Simulation summary

| crystal | space group | case | theory | remark | result |
|---|---|---|---|---|---|
| SiGeCl4 | Pmn21, #31 | +2% biaxial strain in the (100) plane | DFT-LDA | without LO-TO splitting | highest phonon wavenumber at q = 0 (without LO–TO splitting) 606 1/cm |
| Ta2AlCo5 | C222, #21 | -1.2% uniaxial strain along [100] | GGA-PBEsol | - | lowest q = 0 optical phonon frequency ν_opt (minus sign if imaginary) 87.24 1/cm |
| PtCu3 | R-3m, #166 | - | r²SCAN | - | DOS near E_F (about ±0.2 eV) 0.327 states/eV per atom; mean Fermi speed 8.932 10⁵ m/s |
| Y2Ir2Cu | Immm | -1.5% uniaxial strain along [010] | r2SCAN+SOC | - | calculated bandgap energy 0.00 eV |
| Cd5S4Se | Cm, #8 | +3% uniaxial strain along [010] | HSE | - | distance from S to its farthest first-shell neighbor 2.571 Å; average transverse strain -1.072 % |
| WRuIr2 | Amm2 | - | r²SCAN | - | DOS near E_F (about ±0.2 eV) 0.391 states/eV per atom |
| Ta2NbV3Mn6 | Cmmm, #65 | - | HSE12 | - | DOS near E_F (about ±0.4 eV) 0.178 states/eV per atom |
| EuMn2P2 | P-3m1, #164 | - | r2SCAN+SOC | - | DOS near E_F (about ±0.2 eV) 0.875 states/eV per atom; maximum local spin moment 6.341 Bohr magnetons; largest single-atom μ_orb (magnitude) 0.361 Bohr magnetons |
| Zr2Nb2Pd | I4/mmm, #139 | - | r²SCAN | - | mean atomic volume 19.1 Å3/atom |
| V4N2PAs | P-6m2, #187 | - | r²SCAN | - | formation energy -0.92 eV/atom |
| MgZrRu4 | F-43m, #216 | - | HSE | - | formation energy -0.17 eV/atom |
| AsTaO4 | Cm, #8 | - | HSE | - | D_calc 6.290 g/cm3; average nearest-neighbor distance ⟨d_NN⟩ 1.847 Å; a-axis lattice constant 10.84 Å; b-axis length 3.893 Å; c 4.027 Å; conventional unit-cell parameter β 96.54 ° |